Calculated properties

clean (110) surface of tungsten, inhibitor layer of dichlorodimethylsilane (bound by SiMe2Cl2 → SiC2H6* + 2 Cl*), 1.48 nm² of surface per supercell; r²SCAN+rVV10 (remark: this method missed its lab check on layers' densities and losses; its electronic state is in doubt); ΔE_rxn per added molecule, 0 → 0.7 nm⁻² -3.56 eV; ΔE_rxn per added molecule, 0.7 → 1.3 nm⁻² -3.63 eV; ΔE_rxn per added molecule, 1.3 → 2 nm⁻² -3.19 eV; ΔE_rxn per added molecule, 2 → 2.7 nm⁻² -0.88 eV
pristine (111) facet of Cu, ordered monolayer of the thiol C6H6S (R-SH → RS* + ½ H2, R = phenyl); BEEF-vdW on rev-vdW-DF2 geometries (remark: not checked against measurements; without the metal adatoms that real thiolates bind; a small difference, which magnifies errors); energy change per molecule added on taking the packing density from 3.64 to 4.55 per nm² (negative if energy is released) -0.3 eV; energy change per molecule added on taking the packing density from 4.55 to 5.21 per nm² (negative if energy is released) 1.7 eV
bare Ru(0001), ordered monolayer of the carboxylic acid C11H5F17O2 (R-COOH → RCOO* + ½ H2, R = 1H,1H,2H,2H-perfluorodecyl); r²SCAN+rVV10 on rev-vdW-DF2 geometries (remark: not checked against measurements; a small difference, which magnifies errors); energy change per molecule added on taking the packing density from 2.27 to 2.65 per nm² (negative if energy is released) -3.4 eV; energy change per molecule added on taking the packing density from 2.65 to 3.17 per nm² (negative if energy is released) -2.2 eV
amorphous SiO2 with 4.1 OH/nm², inhibitor layer of CF3COOH (bound by CF3COOH + OH* → C2O2F3* + H2O), 1.45 nm² of surface per supercell; rev-vdW-DF2//r²SCAN+rVV10 (remark: r2SCAN+rVV10 missed its lab check on layers' densities and losses; one patch of a glass that a learned potential made; the slab has a lower form); ΔE_rxn per added molecule, 0 → 0.7 nm⁻² -0.05 eV; ΔE_rxn per added molecule, 0.7 → 1.4 nm⁻² 0.30 eV; ΔE_rxn per added molecule, 1.4 → 2.1 nm⁻² 0.20 eV; ΔE_rxn per added molecule, 2.1 → 2.8 nm⁻² 0.12 eV; ΔE_rxn per added molecule, 2.8 → 3.4 nm⁻² 0.35 eV; ΔE_rxn per added molecule, 3.4 → 4.1 nm⁻² 0.90 eV
amorphous WO3 slab with a surface OH density of 4.1 per nm², modeling the native oxide on tungsten, inhibitor layer of bis(dimethylamino)dimethylsilane (bound by SiMe2(NMe2)2 + 2 H* → SiC4H13N* + C2H7N), 1.46 nm² of surface per supercell; ωB97M-V//r²SCAN+rVV10 (remark: r2SCAN+rVV10 missed its lab check on layers' densities and losses; one patch of a glass that a learned potential made; the first product reacted further); ΔE_rxn per added molecule, 0 → 0.7 nm⁻² -1.75 eV; ΔE_rxn per added molecule, 0.7 → 1.4 nm⁻² -1.50 eV; ΔE_rxn per added molecule, 1.4 → 2 nm⁻² -1.04 eV
pristine (110) facet of Mo, ordered monolayer of the thiol C8H18S (R-SH → RS* + ½ H2, R = octyl); BEEF-vdW on rev-vdW-DF2 geometries (remark: not checked against measurements; a small difference, which magnifies errors); energy change per molecule added on taking the packing density from 3.58 to 4.09 per nm² (negative if energy is released) -2.2 eV; energy change per molecule added on taking the packing density from 4.09 to 4.77 per nm² (negative if energy is released) -2.3 eV
amorphous Al2O3 with 7.2 OH/nm², inhibitor layer of pinacolborane (bound by HBpin + H* → BC6H12O2* + H2), 1.11 nm² of surface per supercell; ωB97M-V//r²SCAN+rVV10 (remark: r2SCAN+rVV10 missed its lab check on layers' densities and losses; one patch of a glass that a learned potential made; the slab has a lower form); ΔE_rxn per added molecule, 0 → 0.9 nm⁻² -1.69 eV; ΔE_rxn per added molecule, 0.9 → 1.8 nm⁻² -1.87 eV; ΔE_rxn per added molecule, 1.8 → 2.7 nm⁻² -1.62 eV; ΔE_rxn per added molecule, 2.7 → 3.6 nm⁻² -0.90 eV
anatase-type TiO2 with a clean exposed (101) plane, ordered monolayer of the thiol C18H38S (R-SH → RS* + H*, R = octadecyl, H* on a surface anion); optB88-vdW on rev-vdW-DF2 geometries (remark: not checked against measurements; a small difference, which magnifies errors; at one density or more, protons moved, so the layer isn't quite the equation's product); energy change per molecule added on taking the packing density from 2.58 to 3.45 per nm² (negative if energy is released) -2.9 eV
clean monoclinic HfO2(-111), ordered monolayer of the alcohol C12H26O (R-OH → RO* + H*, R = dodecyl, H* on a surface anion); rev-vdW-DF2 (remark: not checked against measurements; a small difference, which magnifies errors; at one density or more, protons moved, so the layer isn't quite the equation's product); energy change per molecule added on taking the packing density from 2.29 to 4.58 per nm² (negative if energy is released) -2.1 eV
bare Cu2O(111), ordered monolayer of the thiol C11H24OS (R-SH → RS* + H*, R = 11-hydroxyundecyl, H* on a surface anion); rev-vdW-DF2 (remark: not checked against measurements; a non-stoichiometric surface may be more stable; a small difference, which magnifies errors; at one density or more, the molecules pull a cation off the surface, and may etch it; at one density or more, includes a rearrangement of the surface); energy change per molecule added on taking the packing density from 3.23 to 4.84 per nm² (negative if energy is released) -2.8 eV